When rhombohedral W₆Mo [R3̄, rhombohedral] is calculated with DFT-r2SCAN, the density ρ is 17.95 g/cm³, the decomposition energy ΔE_d (compound minus competing phases) is 4 meV/atom, the cohesive energy is 7.65 eV atom⁻¹ and the N(E_F) is 0.40 per eV per atom.

We ran DFT-r2SCAN on tetragonal Zr₂SiAs₃ [P4̄m2, tetragonal] and found that its magnetization M is 0.00 μB per atom.

When rhombohedral Hf₄BN₃ [R3̄m, rhombohedral] is calculated with DFT-r2SCAN, the density ρ is 13.08 g/cm³, the decomposition energy ΔE_d (compound minus competing phases) is 74 meV/atom, the cohesive energy is 7.40 eV atom⁻¹ and the N(E_F) is 0.22 per eV per atom.

When the (105) facet of orthorhombic Y₃GeTe₂ [Immm, orthorhombic] is calculated with r²SCAN+rVV10, the work function φ is 3.25 eV.

We ran DFT-r2SCAN on monoclinic MnFe₃Ga₂ [C2/c, monoclinic] and found that its enthalpy of formation is -0.09 eV atom⁻¹.

When monoclinic Li₂ZnF₄ [C2/m, monoclinic] is calculated with DFT-r2SCAN, the density ρ is 3.24 g/cm³, the decomposition energy ΔE_d (compound minus competing phases) is 28 meV/atom and the cohesive energy is 4.04 eV atom⁻¹.

When tetragonal MgCd₂ZnTe₄ [I4̄, tetragonal] (temperature: 300, mass of: Cd, mass: 24.3) is calculated with Boltzmann equation in r²SCAN+rVV10, with Cd's mass set to 24.3, the share of κ_lat due to interband phonon tunnelling at 300 K (r2SCAN, Boltzmann equation, mass substitution on one element) is 1.21 %, the four-phonon contribution to the total scattering rate of heat-carrying phonons at 300 K with one element's mass modified (BTE, r2SCAN) is 23.1 %, the phonon mean free path at 50% cumulative lattice thermal conductivity at 300 K (BTE, r2SCAN, one element's mass changed) is 231.8 nm, the r2SCAN phonon thermal conductivity in the a direction at 300 K from Boltzmann transport theory with one element's mass artificially altered is 8.43 W m-1 K-1, the phonon thermal conductivity along the b axis at T = 300 K from r²SCAN Boltzmann transport calculations with the mass of one atomic species modified is 8.43 W m-1 K-1 and the κ_ph ∥ c (300 K, phonon BTE, DFT-r2SCAN, modified mass for one element) is 7.95 W m-1 K-1.

We ran DFT-HSE06 on monoclinic ScAsS₃ [P2₁/m, monoclinic] and found that its theoretical minimum direct energy gap is 1.88 eV.

When the (210) facet of cubic Zn₄Te₃Se [P4̄3m, cubic] is calculated with DFT-r2SCAN, the surface energy is 0.56 J/m².

When Ti2NbPd [Fm-3m] is calculated with r²SCAN+rVV10, from the optical spectrum, the plasma frequency of the Drude term is 4.45 eV.

We ran DFT-r2SCAN on the (101̄0) facet of hexagonal Cs₂SnGe₃O₉ [P6₃/m, hexagonal] and found that its ionization potential is 5.69 eV.

We ran r²SCAN+rVV10 on the (131) facet of orthorhombic Hf₂CuSi₄ [Cmcm, orthorhombic] and found that its surface energy is 2.14 J/m².

We ran DFT-r2SCAN on orthorhombic Sc₄GeTe₃ [Cmmm, orthorhombic] and found that its energy width of the hyperbolic regime is 0.00 eV, its CIELAB chroma C*_ab is 6, its CIE 1976 lightness (L*) is 66, its a* is 3, its CIE 1976 colour parameter b* is 5 and its minimum plasma energy over polarizations is 3.04 eV.

When the (001) facet of monoclinic PbGa₄O₈ [C2/m, monoclinic] is calculated with DFT-r2SCAN, the surface energy is 1.03 J/m².

We ran DFT-r2SCAN on Y3AgAl3 [C2/m] and found that its density ρ is 4.55 g/cm³, its decomposition energy ΔE_d (compound minus competing phases) is 19 meV/atom, its cohesive energy is 4.18 eV atom⁻¹ and its N(E_F) is 0.60 per eV per atom.

We ran strained cells' stresses (r²SCAN+rVV10) on 15R-zinc(II) sulfide [R3m, rhombohedral] and found that its longitudinal modulus used as AMSET input is 128 GPa.

When monoclinic TbSBr [P2₁/c, monoclinic] is calculated with Boltzmann equation in r²SCAN+rVV10, the r2SCAN BTE coherent share of κ_lat at 300 K is 7.00 %, the κ_L,max/κ_L,min (r2SCAN+vdW, 300 K) is 1.69, the lattice thermal conductivity along the least conductive direction at 300 K (dispersion-corrected r2SCAN) is 1.61 W m-1 K-1, the average frequency-normalised phonon broadening at 300 K from r2SCAN including dispersion interactions is 2.0 % and the average lattice thermal conductivity at 300 K from the Boltzmann transport equation with r2SCAN is 2.25 W m-1 K-1.

When cubic Mg₃ZnO₄ [Pm3̄m, cubic] (light: 220, lifetime: 1, gap: HSE06, bands: semilocal) is calculated with a photovoltaic cell's simulation (drift-diffusion, with HSE06's gap and AMSET on r²SCAN's bands), the laser power converter efficiency at a wavelength of 220 nm is 60.3 %, the open-circuit voltage under 220 nm laser illumination is 3.68 V, the zero-bias spectral responsivity (SR) at a laser wavelength of 220 nm is 176 mA/W and the fill factor under 220 nm laser illumination is 93 %.

When double perovskite Ca₂ScNbO₆ (temperature: 300) is calculated with DFT-r2SCAN, the c-axis phonon thermal conductivity κ_ph at T = 300 K (Boltzmann transport equation, r²SCAN meta-GGA) is 4.98 W m-1 K-1.

When tetragonal Ca₅Ge₃ [I4/mcm, tetragonal] (wavelength: 190, thickness: 10) is calculated with DFT-r2SCAN (remark: only rough, in a semimetal), the ratio of the second-largest to the largest principal plasma energy is 1.

We ran DFT-r2SCAN on tetragonal ScTi₃As₂ [I4mm, tetragonal] and found that its enthalpy of formation is -1.02 eV atom⁻¹.

We ran r²SCAN+U on monoclinic FeCr(PO₄)₂ [P2₁/m, monoclinic] and found that its enthalpy of formation is -2.32 eV atom⁻¹.

We ran a thermal average over PBEsol's bands (fitted to HSE06's) on NaNbS2 [P63/mmc] and found that its electron conductivity effective mass (HSE06) is 0.602 m_0.

When orthorhombic Ti₃B₄ [Immm, orthorhombic] is calculated with DFT-r2SCAN, the enthalpy of formation is -0.99 eV atom⁻¹.